{"compound": "LiAg2", "system": "thin (001)-oriented layer, ~14 Å thick ({0001} of the parent hexagonal lattice), outermost Ag replaced by Cu", "method": "PBE+D3(BJ)", "density of states N(E) averaged over approximately EF ± 0.2 eV [states/eV per atom]": 0.297}
{"compound": "PtNiGeSi", "system": "(110) film, about 7 Å thick ({110} on the underlying tetragonal axes), with Ti for the outermost Ge", "method": "DFT (PBEsol)", "density of states N(E) averaged over approximately EF ± 0.2 eV [states/eV per atom]": 0.564}
{"compound": "TiGeSi (100) surface", "space_group": "Fdd2", "system": "6.2 Å thick film", "method": "DFT (r2SCAN)", "density of states N(E) averaged over approximately EF ± 0.2 eV [states/eV per atom]": 0.672}
{"compound": "body-centered tetragonal In (001) surface", "system": "18.3 Å thick film", "method": "DFT (PBEsol)", "remark": "doubtful", "density of states N(E) averaged over approximately EF ± 0.2 eV [states/eV per atom]": 0.583}
{"compound": "Si2CGe (11-20) surface", "space_group": "R3m", "system": "5.0 Å thick film", "method": "PBE+D3(BJ)", "remark": "doubtful", "density of states N(E) averaged over approximately EF ± 0.2 eV [states/eV per atom]": 0.313}
{"compound": "1T-TiSe2", "system": "2D sheet, thickness 1 layer", "method": "DFT-LDA", "density of states N(E) averaged over approximately EF ± 0.2 eV [states/eV per atom]": 0.330}
{"compound": "HfMoAs2 (010) surface", "space_group": "Imm2", "system": "7.1 Å thick film", "method": "DFT (r2SCAN)", "density of states N(E) averaged over approximately EF ± 0.2 eV [states/eV per atom]": 0.645}
{"compound": "MnFe2Co2", "space_group": "Imm2", "method": "DFT (r2SCAN)", "density of states N(E) averaged over approximately EF ± 0.2 eV [states/eV per atom]": 0.903, "spin polarization P close to the Fermi level [%]": -51.31, "largest local magnetic moment (spin contribution) [μB]": 2.988}
{"compound": "FeRu3", "system": "thin (0001)-oriented layer, around 8 angstroms thick, outermost iron swapped out for palladium", "method": "DFT (PBE)", "density of states N(E) averaged over approximately EF ± 0.2 eV [states/eV per atom]": 1.087, "spin polarization P close to the Fermi level [%]": 0.89, "largest local magnetic moment (spin contribution) [μB]": 1.065}
{"compound": "orthorhombic PtSi (001) surface", "space_group": "Pnma", "system": "14.8 Å thick film", "method": "DFT (PBEsol)", "density of states N(E) averaged over approximately EF ± 0.2 eV [states/eV per atom]": 0.352}
{"compound": "LaRhSi3 (100) surface", "space_group": "I4mm", "system": "4.2 Å thick film", "method": "DFT (r2SCAN)", "density of states N(E) averaged over approximately EF ± 0.2 eV [states/eV per atom]": 0.587}
{"compound": "In2AlP2Sb (100) surface", "space_group": "I4mm", "system": "7.4 Å thick film", "method": "DFT (r2SCAN)", "density of states N(E) averaged over approximately EF ± 0.2 eV [states/eV per atom]": 0.281}
{"compound": "RuO2", "space_group": "P42/mnm", "system": "(001) surface, 10.8 Å film", "method": "DFT (PBE)", "density of states N(E) averaged over approximately EF ± 0.2 eV [states/eV per atom]": 0.437}
{"compound": "Cu3Au-type MnPt3 (111) surface", "system": "11.2 Å thick film", "method": "DFT (PBEsol)", "remark": "doubtful", "density of states N(E) averaged over approximately EF ± 0.2 eV [states/eV per atom]": 0.927}
{"compound": "CoFe (100) surface", "space_group": "Cmmm", "system": "8.3 Å thick film", "method": "DFT (PBEsol)", "remark": "doubtful", "density of states N(E) averaged over approximately EF ± 0.2 eV [states/eV per atom]": 1.058}
{"compound": "NiCu4 (10-11) surface", "space_group": "R-3m", "system": "4.3 Å thick film", "method": "DFT (PBEsol)", "density of states N(E) averaged over approximately EF ± 0.2 eV [states/eV per atom]": 0.589}
{"compound": "Ta2VW3", "space_group": "Cmmm", "method": "DFT (PBEsol)", "density of states N(E) averaged over approximately EF ± 0.2 eV [states/eV per atom]": 0.757}
{"compound": "TiTaSi4", "space_group": "F222", "system": "(110) surface, 4.2 Å film", "method": "DFT (PBE)", "density of states N(E) averaged over approximately EF ± 0.2 eV [states/eV per atom]": 0.712}
{"compound": "HfTa2Nb2C5", "space_group": "Cm", "system": "(010) surface, 4.5 Å film", "method": "DFT (PBE)", "density of states N(E) averaged over approximately EF ± 0.2 eV [states/eV per atom]": 0.333}
{"compound": "AgGaSeTe (010) surface", "space_group": "Cm", "system": "4.0 Å thick film", "method": "DFT (PBEsol)", "remark": "doubtful: the cells may differ in a second way, such as a distortion that only some of them made, so their differences needn't come from the stated change", "density of states N(E) averaged over approximately EF ± 0.2 eV [states/eV per atom]": 0.248}
{"compound": "rhombohedral Bi (0001) surface", "system": "19.2 Å thick film", "method": "WC", "remark": "doubtful", "density of states N(E) averaged over approximately EF ± 0.2 eV [states/eV per atom]": 0.144}
{"compound": "MnCoPdNi (110) surface", "space_group": "Pmm2", "system": "4.2 Å thick film", "method": "BLYP", "density of states N(E) averaged over approximately EF ± 0.2 eV [states/eV per atom]": 1.074, "spin polarization P close to the Fermi level [%]": -65.29, "largest local magnetic moment (spin contribution) [μB]": 3.720}
{"compound": "AgCuAl2 (11-20) surface", "space_group": "P-6m2", "system": "4.3 Å thick film", "method": "DFT (PBEsol)", "remark": "doubtful", "density of states N(E) averaged over approximately EF ± 0.2 eV [states/eV per atom]": 0.493}
{"compound": "Cr2CN", "space_group": "P-3m1", "method": "WC", "density of states N(E) averaged over approximately EF ± 0.2 eV [states/eV per atom]": 0.894, "spin polarization P close to the Fermi level [%]": 38.51, "largest local magnetic moment (spin contribution) [μB]": 0.894}